First-principles data

WLi2Se4 in I-42m by DFT-HSE06 → computed smallest direct band-gap energy E_g,dir 2.51 eV
NeLiBr in P63mc by r2SCAN+D4 → net magnetization 0.00 μB/atom
CsCl-type RuSi in Pm-3m by DFT-r2SCAN → formation enthalpy -0.65 eV atom⁻¹ [experimental value: RuSi (phase not stated): formation enthalpy -67 kJ/mol (298 K)]
Na2PbCl4 in I4/mmm by DFT-r2SCAN → atomic volume 27.1 Å³/atom
VLiF3 in R3c by DFT-r2SCAN → net magnetization 0.60 μB/atom
GdAsS in Pnma by DFT-r2SCAN → volumetric mass density 6.85 g cm⁻³, E_hull (compound itself excluded from the hull) -78 meV/atom, E_coh 5.06 eV atom⁻¹, D(E_F) 0.00 per eV per atom
Zr3NiAu2 in Cmcm by a learned potential, on a structure that the potential relaxed and DFT didn't → equilibrium volume V_0 from ML force field relaxation only (no DFT relaxation) 18.77 Å³/atom, energy of formation ΔE_f from a machine-learned interatomic potential at the geometry optimized with that potential rather than DFT -0.492 eV atom⁻¹, machine-learned force field energy above the hull of competing phases (MLFF-optimised geometry, not optimised by DFT) 32 meV/atom
Co6VTi2Ge3 in I4/mmm by DFT-r2SCAN → volumetric mass density 8.24 g cm⁻³, E_hull (compound itself excluded from the hull) 7 meV/atom, E_coh 4.93 eV atom⁻¹, D(E_F) 0.19 per eV per atom
HgKF3 in R-3c by DFT-r2SCAN → net magnetization 0.00 μB/atom
ZrBr in P3m1 by r2SCAN+rVV10 (remark: the magnetic order is undecided) → maximum local moment m_max 0.09 Bohr magnetons, μ_0M_s 0.02 T, absolute DOS spin polarization at E_F 24 %, FM stabilisation energy against the most favourable competing order 3 meV per magnetic atom
hafnium(IV) selenite (Hf(SeO3)2) in P21/c by r2SCAN+rVV10 → atomic volume 15.2 Å³/atom
O'3-sodium nickel dioxide by DFT-PBE → formation enthalpy -1.12 eV atom⁻¹
Hf3Cd2Tl2S9 in C2/m by DFT-HSE06 → computed band gap 1.40 eV
BiNaCsF7 in R3m by HSEsol → computed band gap 4.58 eV
NaRbS3 in Cmc21 by DFT-HSE06 → computed band gap 2.37 eV
ScLiGe in P-62m by DFT-PBE → atomic volume 17.6 Å³/atom